Relaxed structures from a DFT study of PH3 adsorbed on hydroxylated monoclinic ZrO2(-111), with 2.3 terminal OH, 2.3 bridging OH and 2.3 H2O per nm²

They can include metastable forms and reference structures, such as a clean host or a free molecule. Learned potentials proposed many of the starting structures, and made any amorphous part.

A slab (H27O84PZr36), relaxed in r2SCAN+rVV10 with the first 54 atoms held:
148
Lattice="11.9703 0 0 -4.9808 11.1149 0 0 0 28" pbc="T T F"
H 5.86 0.413 5.001
H 0.212 4.119 5
H 6.529 7.819 5
H 2.756 1.686 5.136
H 9.077 5.382 5.142
H 3.428 9.094 5.138
O 3.111 2.58 5.241
H 2.304 3.185 5.204
O -2.541 6.278 5.242
H 8.622 6.88 5.203
O 3.781 9.988 5.242
H 2.974 10.592 5.203
O 6.649 0.411 5.551
O 0.999 4.117 5.552
O 7.317 7.815 5.551
H 7.423 2.475 5.791
H 1.771 6.178 5.792
H -3.879 9.885 5.791
O 7.936 3.178 6.227
O 2.284 6.881 6.227
O -3.366 10.587 6.227
O 10.723 0.509 6.805
O 5.073 4.215 6.805
O -0.578 7.92 6.805
O 4.259 0.51 6.94
O -1.391 4.214 6.941
O 4.928 7.92 6.941
Zr 3.949 6.026 7.35
Zr -1.702 9.731 7.35
Zr 9.599 2.321 7.351
Zr 3.822 2.596 7.441
Zr -1.828 6.301 7.441
Zr 4.492 10.006 7.441
O 8.315 0.715 7.514
O 2.665 4.42 7.515
O -2.986 8.125 7.513
Zr 6.312 0.16 7.612
O 1.773 2 7.566
Zr 0.662 3.865 7.612
O 8.094 5.705 7.568
Zr 6.982 7.569 7.612
O 2.442 9.41 7.565
Zr 0.514 0.441 7.912
Zr 6.833 4.146 7.912
Zr 1.183 7.851 7.912
O 5.869 2.146 8.228
O 0.219 5.851 8.228
O 6.539 9.556 8.228
O -0.573 2.288 8.497
O 5.747 5.994 8.497
O 0.096 9.698 8.497
O 8.567 3.174 8.825
O 2.917 6.88 8.825
O -2.733 10.584 8.825
O 3.773 2.893 9.494
O -1.88 6.593 9.492
O 4.439 10.302 9.492
O 6.675 0.199 9.88
O 1.022 3.904 9.882
O 7.342 7.606 9.877
O 0.22 0.337 10.049
O 6.541 4.038 10.047
O 0.889 7.741 10.047
Zr 5.517 2.043 10.4
Zr -0.133 5.746 10.399
Zr 6.186 9.453 10.397
O 4.251 0.458 10.659
Zr -0.258 2.347 10.682
O -1.401 4.161 10.666
Zr 6.062 6.048 10.657
O 4.918 7.866 10.66
Zr 0.413 9.753 10.658
O 9.734 1.734 10.842
Zr 8.593 3.555 10.848
O 4.084 5.439 10.835
Zr 2.937 7.258 10.845
O -1.565 9.145 10.833
Zr -2.713 10.969 10.842
Zr 8.47 0.146 11.075
Zr 2.818 3.854 11.077
Zr -2.831 7.562 11.069
O 1.793 1.861 11.442
O 8.106 5.561 11.445
O 2.457 9.263 11.445
O 7.313 2.001 11.616
O 1.656 5.701 11.617
O -3.993 9.411 11.603
O 4.573 3.006 11.986
O -1.078 6.71 11.982
O 5.236 10.41 11.98
O -0.254 2.683 12.714
O 6.061 6.39 12.69
O 0.417 10.099 12.688
O 8.921 3.617 13.026
O 3.26 7.307 13.004
O -2.387 11.013 12.996
O 8.103 0.029 13.228
O 2.47 3.748 13.236
O -3.19 7.465 13.214
Zr 1.499 1.745 13.582
Zr 7.813 5.461 13.58
Zr 2.171 9.157 13.586
O 0.249 0.172 13.937
Zr 7.678 2.015 13.858
Zr 2.018 5.721 13.871
O 0.916 7.593 13.933
O 6.33 8.866 13.946
Zr -3.635 9.431 13.859
O 5.668 1.466 13.95
Zr 4.517 3.294 14.028
O 6.574 3.888 13.957
O 0.006 5.168 13.99
Zr -1.137 7.023 14.017
Zr 5.181 10.703 14.022
Zr -1.281 3.587 14.227
Zr 5.043 7.28 14.164
Zr -0.603 10.99 14.157
O 9.718 1.636 14.519
O 4.066 5.377 14.562
O -1.586 9.089 14.555
O 3.271 1.684 14.687
O -2.405 5.454 14.678
O 3.929 9.092 14.697
O 0.465 2.691 15.261
O 6.723 6.437 15.277
O 1.067 10.135 15.271
H 0.969 3.389 15.712
H 7.234 7.165 15.679
H 1.581 10.852 15.687
O 7.337 1.707 15.923
O 1.68 5.486 15.942
O -3.986 9.116 15.919
O -0.418 7.04 16.246
O 5.902 10.722 16.243
H 11.279 0.489 16.297
H 6.021 2.688 16.291
O 5.227 3.299 16.254
H 5.595 4.191 16.329
H 0.401 6.449 16.266
H -0.075 7.943 16.324
H 6.688 10.093 16.276
H 8.139 1.615 16.447
H 2.481 5.498 16.475
H -3.189 9.114 16.457
P 9.978 3.914 17.031
H 8.635 4.274 17.27
H -1.395 5.033 17.646
H 10.12 3.005 18.108

A slab (H27O84PZr36), relaxed in r2SCAN+rVV10 with the first 54 atoms held:
148
Lattice="11.9703 0 0 -4.9808 11.1149 0 0 0 28" pbc="T T F"
H 5.86 0.413 5.001
H 0.212 4.119 5
H 6.529 7.819 5
H 2.756 1.686 5.136
H 9.077 5.382 5.142
H 3.428 9.094 5.138
O 3.111 2.58 5.241
H 2.304 3.185 5.204
O -2.541 6.278 5.242
H 8.622 6.88 5.203
O 3.781 9.988 5.242
H 2.974 10.592 5.203
O 6.649 0.411 5.551
O 0.999 4.117 5.552
O 7.317 7.815 5.551
H 7.423 2.475 5.791
H 1.771 6.178 5.792
H -3.879 9.885 5.791
O 7.936 3.178 6.227
O 2.284 6.881 6.227
O -3.366 10.587 6.227
O 10.723 0.509 6.805
O 5.073 4.215 6.805
O -0.578 7.92 6.805
O 4.259 0.51 6.94
O -1.391 4.214 6.941
O 4.928 7.92 6.941
Zr 3.949 6.026 7.35
Zr -1.702 9.731 7.35
Zr 9.599 2.321 7.351
Zr 3.822 2.596 7.441
Zr -1.828 6.301 7.441
Zr 4.492 10.006 7.441
O 8.315 0.715 7.514
O 2.665 4.42 7.515
O -2.986 8.125 7.513
Zr 6.312 0.16 7.612
O 1.773 2 7.566
Zr 0.662 3.865 7.612
O 8.094 5.705 7.568
Zr 6.982 7.569 7.612
O 2.442 9.41 7.565
Zr 0.514 0.441 7.912
Zr 6.833 4.146 7.912
Zr 1.183 7.851 7.912
O 5.869 2.146 8.228
O 0.219 5.851 8.228
O 6.539 9.556 8.228
O -0.573 2.288 8.497
O 5.747 5.994 8.497
O 0.096 9.698 8.497
O 8.567 3.174 8.825
O 2.917 6.88 8.825
O -2.733 10.584 8.825
O 3.769 2.891 9.492
O -1.877 6.599 9.494
O 4.44 10.297 9.492
O 6.673 0.196 9.877
O 1.024 3.904 9.88
O 7.342 7.609 9.882
O 0.22 0.331 10.047
O 6.54 4.042 10.049
O 0.891 7.742 10.048
Zr 5.517 2.042 10.398
Zr -0.133 5.748 10.4
Zr 6.188 9.45 10.399
O 4.249 0.456 10.661
Zr -0.257 2.342 10.658
O -1.399 4.163 10.66
Zr 6.062 6.052 10.682
O 4.919 7.866 10.667
Zr 0.411 9.752 10.657
O 9.736 1.735 10.832
Zr 8.587 3.558 10.842
O 4.083 5.439 10.841
Zr 2.943 7.259 10.848
O -1.567 9.143 10.835
Zr -2.713 10.962 10.845
Zr 8.47 0.152 11.069
Zr 2.819 3.851 11.075
Zr -2.832 7.558 11.077
O 1.787 1.852 11.445
O 8.113 5.566 11.442
O 2.455 9.265 11.445
O 7.308 2.001 11.603
O 1.663 5.706 11.616
O -3.994 9.405 11.617
O 4.566 3.001 11.98
O -1.077 6.711 11.986
O 5.242 10.415 11.982
O -0.253 2.687 12.688
O 6.066 6.385 12.715
O 0.41 10.093 12.69
O 8.913 3.602 12.996
O 3.271 7.321 13.026
O -2.391 11.011 13.004
O 8.111 0.053 13.214
O 2.453 3.733 13.227
O -3.181 7.452 13.236
Zr 1.501 1.746 13.586
Zr 7.819 5.449 13.582
Zr 2.162 9.165 13.58
O 0.247 0.182 13.934
O 5.66 1.455 13.943
Zr 7.666 2.019 13.858
O 6.57 3.876 13.94
O 0.018 5.169 13.95
Zr 2.027 5.719 13.858
Zr -3.632 9.425 13.87
Zr 4.511 3.292 14.022
Zr -1.133 6.998 14.029
O 0.923 7.591 13.958
O 6.325 8.872 13.988
Zr 5.183 10.726 14.017
Zr -1.273 3.578 14.157
Zr 5.039 7.291 14.227
Zr -0.607 10.983 14.164
O 4.068 5.339 14.519
O 9.714 1.678 14.555
O -1.585 9.08 14.562
O 3.26 1.681 14.697
O -2.379 5.388 14.687
O 3.915 9.158 14.677
O 0.398 2.724 15.271
O 6.786 6.397 15.26
O 1.073 10.142 15.276
H 0.912 3.441 15.687
H 7.291 7.097 15.708
H 1.584 10.871 15.677
O 7.313 1.696 15.918
O 1.686 5.408 15.923
O -3.973 9.184 15.942
O 5.233 3.305 16.244
O 5.903 10.743 16.246
H 11.228 0.53 16.322
H 6.016 2.674 16.276
H 5.63 4.186 16.299
H 0.37 6.386 16.29
O -0.424 6.998 16.255
H -0.054 7.888 16.332
H 6.72 10.15 16.265
H 2.487 5.316 16.447
H 8.11 1.692 16.456
H -3.172 9.195 16.475
P 4.351 7.604 17.036
H 3.022 7.994 17.307
H 4.989 8.695 17.662
H 4.49 6.673 18.094

A slab (H27O84PZr36), relaxed in r2SCAN+rVV10 with the first 54 atoms held:
148
Lattice="11.9703 0 0 -4.9808 11.1149 0 0 0 28" pbc="T T F"
H 5.86 0.413 5.001
H 0.212 4.119 5
H 6.529 7.819 5
H 2.756 1.686 5.136
H 9.077 5.382 5.142
H 3.428 9.094 5.138
O 3.111 2.58 5.241
H 2.304 3.185 5.204
O -2.541 6.278 5.242
H 8.622 6.88 5.203
O 3.781 9.988 5.242
H 2.974 10.592 5.203
O 6.649 0.411 5.551
O 0.999 4.117 5.552
O 7.317 7.815 5.551
H 7.423 2.475 5.791
H 1.771 6.178 5.792
H -3.879 9.885 5.791
O 7.936 3.178 6.227
O 2.284 6.881 6.227
O -3.366 10.587 6.227
O 10.723 0.509 6.805
O 5.073 4.215 6.805
O -0.578 7.92 6.805
O 4.259 0.51 6.94
O -1.391 4.214 6.941
O 4.928 7.92 6.941
Zr 3.949 6.026 7.35
Zr -1.702 9.731 7.35
Zr 9.599 2.321 7.351
Zr 3.822 2.596 7.441
Zr -1.828 6.301 7.441
Zr 4.492 10.006 7.441
O 8.315 0.715 7.514
O 2.665 4.42 7.515
O -2.986 8.125 7.513
Zr 6.312 0.16 7.612
O 1.773 2 7.566
Zr 0.662 3.865 7.612
O 8.094 5.705 7.568
Zr 6.982 7.569 7.612
O 2.442 9.41 7.565
Zr 0.514 0.441 7.912
Zr 6.833 4.146 7.912
Zr 1.183 7.851 7.912
O 5.869 2.146 8.228
O 0.219 5.851 8.228
O 6.539 9.556 8.228
O -0.573 2.288 8.497
O 5.747 5.994 8.497
O 0.096 9.698 8.497
O 8.567 3.174 8.825
O 2.917 6.88 8.825
O -2.733 10.584 8.825
O 3.769 2.891 9.492
O -1.877 6.599 9.494
O 4.44 10.297 9.492
O 6.673 0.196 9.876
O 1.024 3.904 9.88
O 7.342 7.609 9.882
O 0.22 0.331 10.046
O 6.54 4.042 10.049
O 0.891 7.742 10.047
Zr 5.517 2.042 10.398
Zr -0.133 5.748 10.4
Zr 6.188 9.45 10.399
O 4.249 0.456 10.661
Zr -0.257 2.343 10.658
O -1.399 4.163 10.66
Zr 6.062 6.052 10.682
O 4.919 7.866 10.667
Zr 0.411 9.752 10.657
O 9.736 1.735 10.832
Zr 8.587 3.558 10.842
O 4.083 5.439 10.841
Zr 2.943 7.259 10.848
O -1.567 9.143 10.835
Zr -2.713 10.962 10.845
Zr 8.47 0.152 11.069
Zr 2.819 3.851 11.075
Zr -2.832 7.558 11.077
O 1.787 1.852 11.445
O 8.113 5.566 11.442
O 2.455 9.265 11.445
O 7.308 2.001 11.603
O 1.663 5.706 11.616
O -3.994 9.405 11.617
O 4.566 3.001 11.98
O -1.077 6.711 11.986
O 5.242 10.415 11.982
O -0.254 2.687 12.688
O 6.066 6.385 12.715
O 0.41 10.093 12.69
O 8.913 3.602 12.996
O 3.27 7.321 13.026
O -2.391 11.011 13.004
O 8.111 0.054 13.214
O 2.453 3.733 13.227
O -3.181 7.452 13.236
Zr 1.501 1.746 13.587
Zr 7.818 5.449 13.582
Zr 2.162 9.165 13.58
O 0.247 0.182 13.936
O 5.66 1.455 13.943
Zr 7.666 2.02 13.858
O 6.57 3.876 13.94
O 0.017 5.17 13.949
Zr 2.027 5.719 13.858
Zr -3.632 9.425 13.871
Zr 4.511 3.292 14.022
Zr -1.133 6.998 14.029
O 0.923 7.591 13.958
O 6.325 8.872 13.988
Zr 5.183 10.726 14.017
Zr -1.273 3.579 14.157
Zr 5.039 7.291 14.227
Zr -0.608 10.984 14.164
O 4.067 5.34 14.519
O 9.714 1.678 14.555
O -1.585 9.081 14.562
O 3.259 1.682 14.697
O -2.379 5.388 14.687
O 3.915 9.158 14.677
O 0.398 2.725 15.271
O 6.785 6.396 15.26
O 1.073 10.142 15.276
H 0.912 3.444 15.686
H 7.288 7.096 15.71
H 1.584 10.871 15.677
O 7.313 1.699 15.918
O 1.686 5.406 15.922
O -3.972 9.181 15.942
O 5.232 3.307 16.243
O 5.902 10.74 16.247
H 11.228 0.526 16.326
H 6.016 2.677 16.275
H 5.63 4.188 16.298
H 0.37 6.385 16.29
O -0.424 6.997 16.255
H -0.054 7.888 16.333
H 6.719 10.147 16.266
H 2.487 5.316 16.445
H 8.11 1.695 16.457
H -3.171 9.193 16.474
P 4.337 7.611 17.032
H 2.998 7.974 17.286
H 4.946 8.722 17.65
H 4.486 6.694 18.101

A slab (H27O84PZr36), relaxed in r2SCAN+rVV10 with the first 54 atoms held:
148
Lattice="11.9703 0 0 -4.9808 11.1149 0 0 0 28" pbc="T T F"
H 5.86 0.413 5.001
H 0.212 4.119 5
H 6.529 7.819 5
H 2.756 1.686 5.136
H 9.077 5.382 5.142
H 3.428 9.094 5.138
O 3.111 2.58 5.241
H 2.304 3.185 5.204
O -2.541 6.278 5.242
H 8.622 6.88 5.203
O 3.781 9.988 5.242
H 2.974 10.592 5.203
O 6.649 0.411 5.551
O 0.999 4.117 5.552
O 7.317 7.815 5.551
H 7.423 2.475 5.791
H 1.771 6.178 5.792
H -3.879 9.885 5.791
O 7.936 3.178 6.227
O 2.284 6.881 6.227
O -3.366 10.587 6.227
O 10.723 0.509 6.805
O 5.073 4.215 6.805
O -0.578 7.92 6.805
O 4.259 0.51 6.94
O -1.391 4.214 6.941
O 4.928 7.92 6.941
Zr 3.949 6.026 7.35
Zr -1.702 9.731 7.35
Zr 9.599 2.321 7.351
Zr 3.822 2.596 7.441
Zr -1.828 6.301 7.441
Zr 4.492 10.006 7.441
O 8.315 0.715 7.514
O 2.665 4.42 7.515
O -2.986 8.125 7.513
Zr 6.312 0.16 7.612
O 1.773 2 7.566
Zr 0.662 3.865 7.612
O 8.094 5.705 7.568
Zr 6.982 7.569 7.612
O 2.442 9.41 7.565
Zr 0.514 0.441 7.912
Zr 6.833 4.146 7.912
Zr 1.183 7.851 7.912
O 5.869 2.146 8.228
O 0.219 5.851 8.228
O 6.539 9.556 8.228
O -0.573 2.288 8.497
O 5.747 5.994 8.497
O 0.096 9.698 8.497
O 8.567 3.174 8.825
O 2.917 6.88 8.825
O -2.733 10.584 8.825
O 3.769 2.891 9.492
O -1.877 6.599 9.494
O 4.44 10.297 9.492
O 6.673 0.196 9.876
O 1.024 3.904 9.88
O 7.342 7.609 9.882
O 0.22 0.331 10.047
O 6.54 4.042 10.049
O 0.891 7.742 10.048
Zr 5.517 2.042 10.398
Zr -0.133 5.748 10.4
Zr 6.188 9.45 10.399
O 4.249 0.456 10.661
Zr -0.257 2.343 10.658
O -1.399 4.163 10.66
Zr 6.061 6.052 10.682
O 4.919 7.866 10.667
Zr 0.411 9.752 10.657
O 9.736 1.735 10.832
Zr 8.587 3.558 10.842
O 4.084 5.439 10.841
Zr 2.943 7.259 10.848
O -1.567 9.143 10.835
Zr -2.713 10.963 10.845
Zr 8.47 0.152 11.069
Zr 2.819 3.851 11.075
Zr -2.832 7.558 11.077
O 1.787 1.852 11.445
O 8.113 5.566 11.442
O 2.455 9.265 11.445
O 7.308 2.001 11.603
O 1.663 5.706 11.616
O -3.994 9.405 11.617
O 4.566 3.001 11.98
O -1.077 6.711 11.986
O 5.242 10.415 11.982
O -0.253 2.687 12.688
O 6.066 6.386 12.715
O 0.41 10.094 12.69
O 8.914 3.602 12.996
O 3.27 7.321 13.026
O -2.391 11.011 13.004
O 8.111 0.054 13.214
O 2.453 3.733 13.228
O -3.181 7.452 13.236
Zr 1.501 1.746 13.586
Zr 7.819 5.449 13.582
Zr 2.162 9.165 13.58
O 0.248 0.182 13.936
O 5.661 1.455 13.944
Zr 7.666 2.02 13.858
O 6.57 3.876 13.939
Zr 2.027 5.719 13.858
Zr -3.632 9.425 13.871
Zr 4.511 3.292 14.022
O 0.018 5.17 13.95
Zr -1.133 6.999 14.028
O 0.923 7.592 13.958
O 6.325 8.872 13.988
Zr 5.183 10.726 14.017
Zr -1.272 3.579 14.157
Zr 5.039 7.291 14.227
Zr -0.607 10.984 14.164
O 4.068 5.34 14.519
O 9.715 1.678 14.555
O -1.584 9.081 14.562
O 3.26 1.682 14.697
O -2.379 5.388 14.687
O 3.915 9.159 14.677
O 0.398 2.725 15.271
O 6.786 6.397 15.26
O 1.073 10.142 15.276
H 0.912 3.442 15.687
H 7.29 7.097 15.708
H 1.584 10.87 15.678
O 7.314 1.701 15.918
O 1.687 5.408 15.923
O -3.973 9.18 15.941
O 5.233 3.308 16.243
O 5.902 10.742 16.247
H 11.23 0.527 16.324
H 6.017 2.678 16.276
H 5.631 4.189 16.297
H 0.37 6.389 16.29
O -0.424 7 16.255
H -0.054 7.892 16.331
H 6.718 10.148 16.266
H 2.488 5.316 16.447
H 8.111 1.698 16.457
H -3.171 9.19 16.474
P 4.341 7.607 17.034
H 3.004 7.976 17.294
H 4.956 8.713 17.656
H 4.488 6.686 18.1
